* the gas-phase dissociation Zr(MeCp)(OMe) → Zr(OMe) + MeCp: PBE0-D3(BJ)//ωB97X-D3(BJ) (remark: not checked against measurements) bond dissociation energy at 0 K 4.59 eV
* Sn–W pair (neutral atoms, isolated), lowest electronic state found, relative to the separated-atom limit: scalar-relativistic ωB97M-V (remark: not checked against measurements; lacks spin-orbit coupling, which matters here) interaction energy (1.8 Å apart) 8.522 eV, interaction energy (2 Å apart) 2.297 eV, interaction energy (2.2 Å apart) -0.484 eV, interaction energy (2.4 Å apart) -1.718 eV
* alpha-cristobalite SiO2 (101) surface carrying 4.9 × 10¹⁴ single silanols/cm², band of the O-H stretch of weakly hydrogen-bonded OH bonded to Si (the higher in wavenumber of 2 such; one mode per cell) at the reacting site after the step Hf-O-H* + ZrCl4 → Hf-O-ZrCl3* + HCl (earlier: HfCl4 binds at O-H and loses Cl as HCl, then H2O replaces the grafted group's Cl with OH, releasing HCl (three times)), 1.6 nm² surface cell: rev-vdW-DF2 (remark: such values missed their lab check in r2SCAN+rVV10; the product may have lower forms) harmonic wavenumber 3549 cm-1
* clean Si0.75Ge0.25(001)-(2×1), coherently strained to the Si lattice constant (−1.0%), reaction AsH3(g) → AsH2* + H* (dissociative adsorption; AsH2 goes to the Si atom and H to the Ge atom) at the two atoms of one dimer (bare Si and bare Ge), 2.36 nm² supercell: RPBE//r2SCAN+rVV10 (remark: r2SCAN+rVV10 missed its lab check on barriers; one random arrangement of the alloy) activation barrier (from the adsorbed state) 0.69 eV, transition-state energy (relative to the separated reactants) 0.30 eV, reverse barrier 1.60 eV
* OH⁻ + MoCl5 fragmentation channel in DEA to gaseous MoCl5(OH): PBE0-D3(BJ)//ωB97X-D3(BJ) (remark: not checked against measurements) thermochemical threshold energy at 0 K 0.28 eV
* Al3Sc [Pm-3m, cubic], suspended (111)-oriented film, 4.01 nm in thickness,, 17 ML thick: r2SCAN (remark: not checked against measurements) excess energy over the bulk crystal (0 K) 0.071 eV/atom, excess energy per nominal surface area (0 K) 1.34 J/m²
* RhF adsorbed on Si-terminated MnP-type RhSi(011) (axes b < a < c): rev-vdW-DF2 (remark: a bond is so stretched that an adsorbate may be little more than its pieces) shortest bond from adsorbate Rh to surface Si 2.20 Å, shortest bond from adsorbate Rh to surface Rh 2.71 Å, shortest bond from adsorbate F to surface Si 1.67 Å
* Cr3Si-type Mo3Sn: HSE06 (remark: not checked against measurements) ballistic conductance per area (across the (001) plane) 0.762 ×10¹⁵ S/m², ballistic conductance per area (across the (110) plane) 0.749 ×10¹⁵ S/m², ballistic conductance per area (across the (111) plane) 0.755 ×10¹⁵ S/m², ballistic conductance per area (mean over all planes) 0.756 ×10¹⁵ S/m²
* reduced-density amorphous InGaZnO4 (ρ = 5.53 g cm⁻³), O atom (neighbours Ga at 1.82 Å (which has 4 O), Zn at 1.94 Å (4 O), Zn at 1.96 Å (4 O); 2.59 Å from the defect) at interstitial H (charge 0; as H on metal; nearest metals Zn at 1.7 Å, Zn at 1.8 Å, Ga at 2.6 Å, Ga at 3.3 Å and Zn at 3.3 Å): LAK on r2SCAN geometries (remark: a learned potential made the glass; this form is never the stable one in HSE06) net s spin on the atom (in its PAW sphere) 0.003 electrons, net p spin on the atom (in its PAW sphere) 0.057 electrons
* elementary step CH3N* + * → CH2N* + H* on W(110): harmonic transition-state theory on optB88-vdW//rev-vdW-DF2 (remark: the same calculation in rev-vdW-DF2 missed its lab check on barriers) log10 of the forward rate constant in s⁻¹ (200 °C) 7.2, log10 of the forward rate constant in s⁻¹ (300 °C) 8.1, log10 of the forward rate constant in s⁻¹ (400 °C) 8.7, log10 of the backward rate constant in s⁻¹ (300 °C, per site at unit coverages) 6.6
* the first transition state in the aqueous cleavage of the In-O bond of [In(OH)3-OSi(OH)3]⁻ (a cluster model of a silicate of In) by HF with H3O⁺, 3 further explicit waters, etchant at 1 mol/L, its parts already together, a path on which the metal first binds the new group; at this point: In-F forms: B3LYP-D4/C-PCM In-O distance (bond to the leaving group) 2.044 Å, magnitude of the imaginary frequency 104 cm-1, In-F distance (forming bond) 2.809 Å, angle between the forming bond and the bond to the leaving group 88 degrees
* wurtzite GaN [P63mc], Sb on Ga's site, charge +1, spin 1/2, about C3v symmetry, nucleus: Ga with 4 N at 1.93 to 1.97 Å, 5.16 Å from the atom with the most spin, mean of 3 alike: r2SCAN on HSE06 geometries quadrupole coupling eQVzz/h of ⁶⁹Ga 15.8 MHz, net spin on the atom (in its Voronoi cell) 0.005 electrons
* gas-phase reaction TaCl5(NH2Me) → TaCl5 + MeNH2: r2SCAN-D4//PBE0-D3(BJ) (remark: not checked against measurements) bond dissociation enthalpy at 298 K 123.6 kJ/mol
* oxygen interstitial in a-Ga2O3, site-averaged value: r2SCAN (remark: a learned potential made the glass; not checked against measurements, and a related check on crystals missed; the RPA puts such levels lower in energy) transition level below conduction band (0/-2) 1.42 eV
* AlN [P63mc, hexagonal], ordered substitutional alloy with Sc occupying 1/4 of the Al sites, B4 parent lattice, cell formula Al3ScN4, cell symmetry P3m1, total charge 0, complete (0001) planes of Sc, [0001] tensile test under uniaxial stress conditions: r2SCAN transverse strain (perpendicular to the load and to [2-1-10], at 15% tensile strain) -2.0 %, transverse strain (perpendicular to the load and to [2-1-10], at 16.5% tensile strain) -2.0 %, transverse strain (perpendicular to the load and to [2-1-10], at 17.5% tensile strain) -2.0 %, transverse strain (perpendicular to the load and to [2-1-10], at 18.8% tensile strain) -1.9 %, transverse strain (perpendicular to the load and to [2-1-10], at 20% tensile strain) -1.6 %
* Co single atom on defective free-standing 1H-MoSe2 monolayer with a seven-atom vacancy (1 Mo + its 6 Se neighbours): rev-vdW-DF2 on r2SCAN+rVV10 geometries (remark: the same calculation in r2SCAN+rVV10 missed its lab check; includes a lasting relaxation of the sheet; the empty opening is metastable) binding energy (at its deepest site, against the free atom, positive if bound) 5.65 eV, energy relative to an adatom on the pristine sheet (at its deepest site) -3.32 eV
* water attack facilitated by H3PO4(aq) on the SiN_x model cluster Si(NH2)F2-NHSiH3 with rupture of the Si–N bond, extra explicit waters: 3, etchant: 1 M, mechanism: associative: PBE0-D3(BJ)/SMD//B3LYP-D4 (remark: this method missed its lab check; in ωB97M-V/SMD it lies below a neighboring minimum, so is no barrier from that side) Gibbs energy of the fourth transition state relative to the separated reactants (H transfer, 25 °C) -57.2 kJ/mol, Gibbs energy of the seventh transition state relative to the separated reactants (H transfer, 25 °C) -53.3 kJ/mol
* zinc- and tin-codoped wurtzite AlN, with 12.5% and 12.5% of cation sites occupied, respectively, zero external stress, random alloy modelled by one Al36Zn6Sn6N48 SQS, no domain walls: r2SCAN (remark: not checked against measurements) piezoelectric constant e33 1.39 C/m², piezoelectric constant e31 -0.60 C/m², piezoelectric constant e15 -0.34 C/m², piezoelectric constant e31,f of a clamped film -1.01 C/m²
* dissociation of adsorbed HF into adsorbed F and H on Ru(0001) with 9.8 preadsorbed O atoms per nm², supercell area of 1.02 nm²: RPBE//rev-vdW-DF2 (remark: it binds differently on the clean surface) energy of the transition state less that on the clean surface, both relative to the gas 0.54 eV
* CH2C(O)CHC* + O* → CHC(O)CHC* + OH* on Mo(110): harmonic transition-state theory on optB88-vdW//rev-vdW-DF2 (remark: the same calculation in rev-vdW-DF2 missed its lab check on barriers) log10 of the forward rate constant in s⁻¹ (200 °C, per site at unit coverages) -3.8, log10 of the forward rate constant in s⁻¹ (300 °C, per site at unit coverages) -0.9, log10 of the forward rate constant in s⁻¹ (400 °C, per site at unit coverages) 1.2, log10 of the backward rate constant in s⁻¹ (300 °C, per site at unit coverages) 9.1
* N interstitial in a stack of amorphous SiO2 between two TaN(001) electrodes with 4.0 more O per nm², interface 1, 2.0 Å from the electrode's surface plane, 8.0×10¹³ /cm²: HSE06 (remark: one site in one model) number of Bader electrons that the electrode gains from the defect -1.21, Bader charge of the N atom -1.62 e
* Si, Pt-B pair (PtSi–BSi), charge 0, Cs but nearly C3v symmetry, local vibrational mode: the 2nd highest of 2: PBEsol at r2SCAN's lattice harmonic wavenumber (64-site cell, one k-point) 575 cm-1
* SiBr3CH3 surface species on an WSi2(112) slab (tetragonal, Si-terminated): rev-vdW-DF2 zero-point energy change on adsorption 0.02 eV, net Bader charge on the adsorbate -0.02 e, work function change on adsorption (one adsorbate per 1.24 nm²) -0.67 eV, highest harmonic wavenumber of the adsorbate 3043 cm-1
* the reaction CH3C(C)C(CH2)CH2* → CH2CCH2* + CH3CC* on Al-terminated RuAl(100): RPBE//rev-vdW-DF2 (remark: not checked against measurements) reaction energy (each species adsorbed separately) 0.17 eV
* the reaction CH2C(C)O* + O* → CHC(C)O* + OH* on Rh(211): harmonic transition-state theory on rev-vdW-DF2 (remark: this method missed its lab check on barriers) log10 of the forward rate constant in s⁻¹ (200 °C, per site at unit coverages) -4.2, log10 of the forward rate constant in s⁻¹ (300 °C, per site at unit coverages) -1.2, log10 of the forward rate constant in s⁻¹ (400 °C, per site at unit coverages) 0.9, log10 of the backward rate constant in s⁻¹ (300 °C, per site at unit coverages) -2.2
* bare m-HfO2(-111) surface, etch step CH2F2(g) → CH2F (on 1 Hf and 1 O) + F (on 1 Hf) (CH2F2 breaking its C-F bond), 1.31 nm² supercell: transition-state theory on HSE06-D3(BJ)//r2SCAN+rVV10 (remark: not checked against measurements) log10 of the rate of crossing the barrier in s⁻¹ (from the gas at 1 Torr, per free site, 25 °C) -11.2, log10 of the rate of crossing the barrier in s⁻¹ (from the gas at 1 Torr, per free site, 250 °C) -5.9, log10 of the rate of crossing the barrier in s⁻¹ (from the gas at 1 Torr, per free site, 600 °C) -2.8, log10 of the rate constant of crossing the barrier in s⁻¹ (from the adsorbed state, 25 °C) -10.1, log10 of the rate constant of crossing the barrier in s⁻¹ (from the adsorbed state, 250 °C) -0.2, log10 of the rate constant of crossing the barrier in s⁻¹ (from the adsorbed state, 600 °C) 5.1
* amorphous In-Ga-Zn-O (In:Ga:Zn = 4:1:1), O atom (bonded to 4 In at 2.12 to 2.20 Å), no defects, quench #1: LAK on r2SCAN geometries (remark: such values missed their lab check; a learned potential made the glass) quadrupole coupling C_Q of ¹⁷O -1.34 MHz
* gaseous PtI4: ωB97M-V//PBE0-D3(BJ) (remark: spin-contaminated; the program warned about an electronic state; a species has a lower, rearranged form) ground-state spin multiplicity 1
* 4H-SiC [P63mc], interstitial Fe, in the lowest form on its migration path: HSE06 (remark: a rival form or path lies close; not checked against measurements) relaxation volume (charge +2, Fermi level at the valence band top) 5.0 Å³, relaxation volume (charge +2, Fermi level at the conduction band bottom) 5.7 Å³
* bilayer Ga2S3 in the α-In2Se3 structure with oppositely polarized layers (octahedral sides inward, AbBcA BaCcB stacking), stacking order: bottom → top, anions: uppercase: rev-vdW-DF2 with spin-orbit coupling (remark: not checked against measurements) mean electrostatic potential at the upper layer's atoms minus the lower's 32.5 mV
* P substituting for Al at the Σ9 (221)[1-10] symmetric tilt grain boundary in CsCl-type NiAl, substituting for Al 0.2 Å from the boundary plane, one solute atom per 0.74 nm²: r2SCAN (remark: not checked against measurements) segregation energy from a substitutional site in bulk NiAl (negative if bound) -1.03 eV
* InP, P self-interstitial (P_i), charge 0, spin 1/2, about Cs symmetry, nucleus: P with 1 P at 2.13 Å and 3 In at 2.52 to 2.62 Å, 2.13 Å from the atom with the most spin: HSE06 (remark: the isotropic part lacks core polarization) principal ³¹P hyperfine value (smallest in size) -57.3 MHz, principal ³¹P hyperfine value (middle in size) -69.2 MHz, principal ³¹P hyperfine value (largest in size) 152 MHz